Calculated properties

| Crystal | Symmetry | Theory | Remark | ΔE_f [eV per atom] |
|---|---|---|---|---|
| KMn2S2 | I4/mmm, no. 139 | DFT (PBEsol) | - | -0.77 |
| SrFe2Ga5 | Immm, no. 71 | PET-OMat-S (machine-learned potential) | - | -0.19 |
| BeCu2I4 | I-42m | HSE06 hybrid DFT | - | -0.58 |
| Ga5N3PAs | R3m, no. 160 | rMS-RPBEl | doubtful: it includes the strain energy of another functional's geometry | -0.07 |